DFT results

* cubic Ca6 Ir1 Sr2 (space group Fm-3m): r2SCAN meta-GGA nearest neighbours (Ca–Ir) 2.77 Å, nearest neighbours (Sr–Ca) 4.04 Å
* cubic Ba1 La1 Pd4 (space group F-43m): r2SCAN meta-GGA nearest neighbours (Pd–Pd) 2.79 Å, nearest neighbours (Ba–Pd) 3.28 Å, nearest neighbours (La–Pd) 3.28 Å
* Fe2IrPt8 (space group C2/m): r2SCAN meta-GGA nearest neighbours (Fe–Pt) 2.65 Å, nearest neighbours (Ir–Pt) 2.74 Å
* BaCa2Zn2Ga2 (space group R-3m): r2SCAN meta-GGA nearest neighbours (Zn–Ga) 2.65 Å, nearest neighbours (Ca–Ga) 3.01 Å, nearest neighbours (Ba–Zn) 3.61 Å
* skutterudite NdOs4Sb12: r2SCAN meta-GGA nearest neighbours (Os–Sb) 2.64 Å, nearest neighbours (Nd–Sb) 3.50 Å
* Na10SrSn12 (space group I-43m): r2SCAN meta-GGA nearest neighbours (Sn–Sn) 2.92 Å, nearest neighbours (Na–Sn) 3.22 Å, nearest neighbours (Sr–Sn) 3.47 Å
* Sr13Ir2 (space group P-1): r2SCAN meta-GGA nearest neighbours (Sr–Ir) 2.91 Å, nearest neighbours (Sr–Sr) 4.08 Å
* monoclinic C14H19NO3 (space group Cc): r2SCAN+rVV10 nearest neighbours (H–O) 0.98 Å, nearest neighbours (H–N) 1.02 Å, nearest neighbours (C–H) 1.08 Å, nearest neighbours (C–O) 1.25 Å, nearest neighbours (C–C) 1.38 Å
* rhombohedral Fe3 O24 P6 W1 (space group R3): r2SCAN+U nearest neighbours (P–O) 1.51 Å, nearest neighbours (W–O) 1.89 Å, nearest neighbours (Fe–O) 1.96 Å
* monoclinic Cu1 O9 Sr3 Ta2 (space group C2/m): r2SCAN+U nearest neighbours (Ta–O) 1.90 Å, nearest neighbours (Cu–O) 1.96 Å, nearest neighbours (Sr–O) 2.58 Å
* orthorhombic Fe1 Ga6 Rh5 (space group Immm): r2SCAN meta-GGA nearest neighbours (Fe–Ga) 2.53 Å, nearest neighbours (Rh–Ga) 2.57 Å
* YMgSi2 (space group I41/amd): r2SCAN meta-GGA nearest neighbours (Si–Si) 2.28 Å, nearest neighbours (Mg–Si) 2.72 Å, nearest neighbours (Y–Si) 3.04 Å